B2 FeTi, holes in the valence band by r2SCAN + spin-orbit coupling (remark: The undoped crystal's own electrons and holes change the coefficient by 10 μV/K or more up to 10²¹ per cm³ at 300 K, up to 10²¹ at 600 K and up to 10²¹ at 900 K, and the second set's often at heavier doping and lower temperature too. Those values hang on the overlap, and on giving electrons and holes the same relaxation time. HSE06 gives these bands no gap) → maximum PF/τ at room temperature 0.67 ×10¹⁰ W/(m K² s), maximum PF/τ at 600 K 2.7 ×10¹⁰ W/(m K² s), maximum PF/τ at 900 K 5.8 ×10¹⁰ W/(m K² s)
monoclinic BaF8Sc2 in #12, for T = 300 K by r2SCAN meta-GGA → κph ∥ a 3.3 W/mK, κL along b 2.7 W/mK, c-axis lattice thermal conductivity 3.6 W/mK
orthorhombic La2O7Ti2 in #36 by r2SCAN meta-GGA → Kurtz–Perry effective second-harmonic generation coefficient dKP 6.51 pm/V, largest nonlinear optical coefficient d with fundamental and second harmonic polarised in the same direction 10.8 pm/V, Miller δ 0.091 pm/V
yavapaiite-type BaO8P2Zr, electrons as charge carriers by r2SCAN + spin-orbit coupling → S at carrier concentration 1e+18 cm⁻³ and T = 900 K -773 μV K⁻¹, S at carrier concentration 1e+19 cm⁻³ and T = 900 K -574 μV K⁻¹, S at carrier concentration 1e+20 cm⁻³ and T = 900 K -376 μV K⁻¹, S at carrier concentration 1e+21 cm⁻³ and T = 900 K -173 μV K⁻¹
orthorhombic GaNd3O6 in #36 by r2SCAN meta-GGA → Kurtz–Perry effective second-harmonic generation coefficient dKP 1.45 pm/V, largest nonlinear optical coefficient d with fundamental and second harmonic polarised in the same direction 2.44 pm/V, Miller δ 0.054 pm/V
K2Nd2IrO7 in R-3c by r2SCAN meta-GGA → phonon cut-off frequency ν_max 705 1/cm, phonon band centre 293 1/cm, Debye temperature from the mean lattice vibrational frequency 563 K, widest phononic band gap 54 1/cm, phonon zero-point energy EZP 54.6 meV per atom, specific heat cv at 298 K 0.366 J/g·K
monoclinic Au2BaGeS2Se2 in #5 by r2SCAN+rVV10 and r2SCAN → 11 component of the elastic stiffness tensor in Voigt notation 54.1 GPa, 12 component of the elastic stiffness tensor in Voigt notation 29.7 GPa, 13 component of the elastic stiffness tensor in Voigt notation 30.5 GPa, 22 component of the elastic stiffness tensor in Voigt notation 38.7 GPa, 23 component of the elastic stiffness tensor in Voigt notation 32.2 GPa, 33 component of the elastic stiffness tensor in Voigt notation 62.4 GPa
tetragonal CaCoN in #131 by r2SCAN meta-GGA → Co–N nearest-neighbor distance 1.78 Å, Ca–N nearest-neighbor distance 2.51 Å
RbAu3Se2 in P-3m1, holes by HSE06 + spin-orbit coupling → maximum PF/τ at room temperature 6.1 ×10¹⁰ W/(m K² s), maximum PF/τ at 600 K 18 ×10¹⁰ W/(m K² s), maximum PF/τ at 900 K 33 ×10¹⁰ W/(m K² s)
NaMgH3 in Pnma, electrons by HSE06 + spin-orbit coupling → S at carrier concentration 1e+18 cm⁻³ and T = 300 K -403 μV K⁻¹, S at carrier concentration 1e+19 cm⁻³ and T = 300 K -218 μV K⁻¹, S at carrier concentration 1e+20 cm⁻³ and T = 300 K -100 μV K⁻¹, S at carrier concentration 1e+21 cm⁻³ and T = 300 K -57 μV K⁻¹
trigonal P2Pd3S8 in #164 by r2SCAN+rVV10 → phonon cut-off frequency ν_max 749 1/cm, ωLO,max at Γ 749 1/cm, phonon band centre 262 1/cm, Debye temperature from the mean lattice vibrational frequency 502 K, widest phononic band gap 220 1/cm, phonon zero-point energy EZP 48.7 meV per atom
monoclinic Al2GaO12P3 in #5 by r2SCAN meta-GGA (remark: signs depend on the cell's orientation) → linear electrooptic coefficient r12 (ionic term) -0.17 pm/V, linear electrooptic coefficient r41 (ionic term) -0.34 pm/V, linear electrooptic coefficient r61 (ionic term) -0.06 pm/V, linear electrooptic coefficient r63 (ionic term) -0.25 pm/V, linear electrooptic coefficient r52 (ionic term) -0.20 pm/V, linear electrooptic coefficient r22 (ionic term) -0.03 pm/V